With transition-state theory on r2SCAN+rVV10, we obtain for the reaction [C6H5S]* + Mo(CO)6 → [C6H5S]Mo(CO)5* + CO at a full inhibitor layer of benzenethiol (bound by PhSH + OH* → C6H5S* + H2O; 2.7 per nm²) on amorphous Al<sub>2</sub>O<sub>3</sub> with 7.2×10¹⁴ OH/cm² (1.11 nm² cell, gas at 10 Pa) (remark: not checked against measurements; from a constrained structure, not a true saddle; one patch of a glass that a learned potential made; the slab has a lower form; with estimated vibrations) an Arrhenius activation energy at 250 °C, relative to the adsorbed state of 1.37 eV, a log10(A / s⁻¹) for the reaction from the adsorbed state at 250 °C of 12.3, a log10 of the surface reaction rate constant relative to the adsorbed state, k in s⁻¹, T = 250 °C of -0.9, a log10 of the reverse rate constant in s⁻¹ at 250 °C of 5.7 and a log10 of the reaction probability per surface collision at 250 °C of -10.0.